When a C atom (bonded to 3 H and C) of intact adsorbed EtSH on bare Mo(110) (coverage 0.89 per nm²) is calculated with r2SCAN ΔSCF on r2SCAN+rVV10 geometries (remark: its lab check passed, but had no case like this; at best metastable, as a reacted form is lower; the hole is probably overscreened in this small cell; a charge-transfer final state, so the main line may lie higher), the C 1s XPS peak position on a Fermi-referenced binding-energy scale calibrated with one measured line is 285.37 eV.

We ran PBEsol ΔSCF on r2SCAN+rVV10 geometries on a C atom (bonded to 2 H, N and C) of intact adsorbed BuNH2 on Ru(0001), with a full layer of H in fcc hollows (coverage 0.99 per nm²) (remark: its lab check passed, but had no case like this; the hole is probably overscreened in this small cell) and found that its C 1s XPS peak position on a Fermi-referenced binding-energy scale calibrated with one measured line is 285.85 eV.

We ran HSE06 ΔSCF on r2SCAN+rVV10 geometries on a C atom (in a molecule with no bond to the surface; bonded to O and 2 C) of intact adsorbed acetone on α-cristobalite SiO2(101) with 4.9 Q³ silanols/nm² (adsorbed at a surface density of 0.61 × 10¹⁴ per cm²) (remark: its lab check passed, but had no case like this; less sure, as electrons probably drifted into a level that the hole pulls down) and found that its carbon 1s ionisation energy referred to the adsorbate-free surface's vacuum level after calibration against a single measured line is 294.32 eV.

We ran r2SCAN ΔSCF on r2SCAN+rVV10 geometries on a C atom (bonded to 3 H and Pt; C-Pt 2.10 Å) of intact adsorbed Pt(MeCp)Me3 on pristine p(2×2)-reconstructed Si(100) with buckled dimers (adsorbed at a surface density of 0.85 × 10¹⁴ per cm²) (remark: its lab check passed, but had no case like this; partly dissociated, with a bond stretched by over 18%; at best metastable, as a reacted form is lower; a charge-transfer final state, so the main line may lie higher) and found that its carbon 1s ionisation energy referred to the adsorbate-free surface's vacuum level after calibration against a single measured line is 288.25 eV.

We ran PBEsol ΔSCF on r2SCAN+rVV10 geometries on a C atom (bonded to 3 H and C; 1.6 Å above the adsorbate-free surface's top heavy atom) of intact adsorbed ZnEt2 on monoclinic HfO2(-111) hydroxylated to 2.3 bridged and 2.3 terminal OH groups/nm² (adsorbed at a surface density of 0.76 × 10¹⁴ per cm²) (remark: its lab check passed, but had no case like this) and found that its carbon 1s ionisation energy referred to the adsorbate-free surface's vacuum level after calibration against a single measured line is 289.48 eV.